{"compound": "LiF(100) (Fm-3m) on top of SiS2(010) (Ibam)", "method": "r2SCAN+rVV10 with HSE06 band edges", "hole barrier from LiF into SiS2 [eV]": -2.25, "electron barrier from SiS2 into LiF [eV]": 5.72}
{"compound": "F-43m AlSb(110) on F-43m ScPdSb(110)", "method": "r2SCAN+rVV10 with HSE06 band edges", "hole barrier from AlSb into ScPdSb [eV]": -1.12, "electron barrier from ScPdSb into AlSb [eV]": 0.0298}
{"compound": "Al2O3(0001) (R-3c) on top of InAs(111)A (F-43m)", "method": "r2SCAN+rVV10 with HSE06 band edges", "hole barrier from Al2O3 into InAs [eV]": -4.36, "electron barrier from InAs into Al2O3 [eV]": 3.54}
{"compound": "LuNbO4(010) (C2/c) on top of ZrO2(001) (P42/nmc)", "method": "r2SCAN+rVV10 with HSE06 band edges", "hole barrier from LuNbO4 into ZrO2 [eV]": 0.226, "electron barrier from ZrO2 into LuNbO4 [eV]": -0.264}
{"compound": "AlP(110) (F-43m) on top of WSe2(0001) (P63/mmc)", "method": "r2SCAN+rVV10 with HSE06 band edges", "hole barrier from AlP into WSe2 [eV]": -1.30, "electron barrier from WSe2 into AlP [eV]": -0.451}
{"compound": "LiBr(110) (Fm-3m) on top of SiGe(110) (F-43m), fit 2", "method": "r2SCAN+rVV10 with HSE06 band edges", "hole barrier from LiBr into SiGe [eV]": -3.21, "electron barrier from SiGe into LiBr [eV]": 1.92}
{"compound": "ZnGeAs2(110) (I-42d) on top of Si3Ge(112) (P-4m2) [diamond structure (110)]", "method": "r2SCAN+rVV10 with HSE06 band edges", "hole barrier from ZnGeAs2 into Si3Ge [eV]": -0.0102, "electron barrier from Si3Ge into ZnGeAs2 [eV]": 0.186}
{"compound": "Li2O(111) (Fm-3m) on top of CaS(100) (Fm-3m)", "method": "r2SCAN+rVV10 with HSE06 band edges", "hole barrier from Li2O into CaS [eV]": -0.729, "electron barrier from CaS into Li2O [eV]": 2.54}
{"compound": "I-42d ZnSnP2(110) on Fd-3m Si(110)", "method": "r2SCAN+rVV10 with HSE06 band edges", "hole barrier from ZnSnP2 into Si [eV]": -0.203, "electron barrier from Si into ZnSnP2 [eV]": 0.398}
{"compound": "P42/mnm MgF2(100) on P4/nmm ThOTe(001)", "method": "r2SCAN+rVV10 with HSE06 band edges", "hole barrier from MgF2 into ThOTe [eV]": -5.97, "electron barrier from ThOTe into MgF2 [eV]": 3.12}
{"compound": "MgF2(100) (P42/mnm) on top of Ba3W2O9(11-23) (R-3c), fit 2", "method": "r2SCAN+rVV10 with HSE06 band edges", "hole barrier from MgF2 into Ba3W2O9 [eV]": -3.06, "electron barrier from Ba3W2O9 into MgF2 [eV]": 1.65}
{"compound": "RbHoSe2(10-14) (R-3m) on top of Si2N2O(100) (Cmc21)", "method": "r2SCAN+rVV10 with HSE06 band edges", "remark": "4f levels left out", "hole barrier from RbHoSe2 into Si2N2O [eV]": 2.61, "electron barrier from Si2N2O into RbHoSe2 [eV]": -1.47}
{"compound": "SrTiO3(100) (Pm-3m) on top of ZnSb(100) (Pbca)", "method": "r2SCAN+rVV10 with HSE06 band edges", "hole barrier from SrTiO3 into ZnSb [eV]": -1.89, "electron barrier from ZnSb into SrTiO3 [eV]": 0.783}
{"compound": "AlN(10-10) (P63mc) on top of YVO4(110) (I41/amd)", "method": "r2SCAN+rVV10 with HSE06 band edges", "hole barrier from AlN into YVO4 [eV]": 2.23, "electron barrier from YVO4 into AlN [eV]": 3.42}
{"compound": "SrWO4(001) (I41/a) on top of Cu2ZnGeS4(001) (I-42m)", "method": "r2SCAN+rVV10 with HSE06 band edges", "hole barrier from SrWO4 into Cu2ZnGeS4 [eV]": -3.61, "electron barrier from Cu2ZnGeS4 into SrWO4 [eV]": 0.674}
{"compound": "CdGeAs2(100) (I-42d) on top of CaS(100) (Fm-3m)", "method": "r2SCAN+rVV10 with HSE06 band edges", "hole barrier from CdGeAs2 into CaS [eV]": 1.85, "electron barrier from CaS into CdGeAs2 [eV]": -1.09}
{"compound": "GeO2(100) (P42/mnm) on top of Zn2V2O7(110) (C2/m)", "method": "r2SCAN+rVV10 with HSE06 band edges", "hole barrier from GeO2 into Zn2V2O7 [eV]": -0.929, "electron barrier from Zn2V2O7 into GeO2 [eV]": -0.631}
{"compound": "SrSnO3(010) (Pnma) on top of BaZrO3(100) (Pm-3m)", "method": "r2SCAN+rVV10 with HSE06 band edges", "hole barrier from SrSnO3 into BaZrO3 [eV]": -0.350, "electron barrier from BaZrO3 into SrSnO3 [eV]": -1.46}
{"compound": "CaO(100) (Fm-3m) on top of RuAl2(001) (Fddd)", "method": "r2SCAN+rVV10 with HSE06 band edges", "hole barrier from CaO into RuAl2 [eV]": -3.32, "electron barrier from RuAl2 into CaO [eV]": 1.40}
{"compound": "ZnO2H2(001) (P212121) on top of SiO2(01-11) (P3221)", "method": "r2SCAN+rVV10 with HSE06 band edges", "hole barrier from ZnO2H2 into SiO2 [eV]": 1.15, "electron barrier from SiO2 into ZnO2H2 [eV]": -1.79}
{"compound": "F-43m InP(110) on Cmcm CaPtO3(110)", "method": "r2SCAN+rVV10 with HSE06 band edges", "hole barrier from InP into CaPtO3 [eV]": -0.307, "electron barrier from CaPtO3 into InP [eV]": -2.03}
{"compound": "MgCl2(0001) (P-3m1) on top of CuGaS2(101) (I-42d)", "method": "r2SCAN+rVV10 with HSE06 band edges", "hole barrier from MgCl2 into CuGaS2 [eV]": -3.12, "electron barrier from CuGaS2 into MgCl2 [eV]": 1.70}
{"compound": "Cu2GeS3(010) (Cc) on top of NaLuS2(10-14) (R-3m)", "method": "r2SCAN+rVV10 with HSE06 band edges", "hole barrier from Cu2GeS3 into NaLuS2 [eV]": 1.63, "electron barrier from NaLuS2 into Cu2GeS3 [eV]": -0.386}
{"compound": "InSb(110) (F-43m) on top of RbNdO2(10-14) (R-3m)", "method": "r2SCAN+rVV10 with HSE06 band edges", "remark": "4f levels left out", "hole barrier from InSb into RbNdO2 [eV]": 2.16, "electron barrier from RbNdO2 into InSb [eV]": -2.54}